crystal	symmetry	system	theory	remark	cleaving energy [J/m^2]
tetragonal LuOBiS$_2$	P4/nmm	two-dimensional crystal, 1L	SevenNet-l3i5+D3(BJ) (machine-learned potential)	-	0.7
MgCdCl4	C2/m	sheet, 1 layer	PBEsol+D3	-	0.2
monoclinic HfSeTe	Cm	two-dimensional crystal, 2L	PBE+D3(BJ)	-	0.5
Sn2Pt2S7Se	Cm	sheet, 1 layer	r²SCAN+D3(BJ)	-	0.3
rhombohedral GeBi$_2$Te$_4$	R3m	two-dimensional crystal, 1L	rVV10	-	0.5
MoReS4	Cm	sheet, 2 layers	PBE+D3(BJ)	-	0.6
epsilon-GaTe	P$\bar{6}$m2	two-dimensional crystal, 3L	PBE+D3(BJ)	-	0.3
4H-SnS2	P63mc	sheet, 3 layers	DFT (LDA)	-	0.2
monoclinic TaMoS$_4$	C2/m	two-dimensional crystal, 2L	PBE+D3(BJ)	-	0.6
triclinic Sn$_3$Se$_2$S$_4$	P$\bar{1}$	two-dimensional crystal, 1L	MACE-MPA-0+D3(BJ) (machine-learned potential)	-	0.4
monoclinic TaWS$_4$	C2/m	two-dimensional crystal, 2L	PBE+D3(BJ)	-	0.6
orthorhombic TbLaTe$_6$	Amm2	two-dimensional crystal, 2L	PBE+D3(BJ)	not the ground state; doubtful: the cells may be in different spin or electronic states, so their differences needn't come from the stated change	0.7
monoclinic PdNb$_2$S$_6$	C2/m	two-dimensional crystal, 2L	r²SCAN+D3(BJ)	-	0.5
trigonal CuI	P3m1	two-dimensional crystal, 3L	PBE+D3(BJ)	-	0.3
beta-GaSe	-	two-dimensional crystal, 2L	PET-OMAD-S+D3(BJ) (machine-learned potential)	-	0.5
Ga2TeSe	P3m1	sheet, 2 layers	DFT (LDA)	-	0.2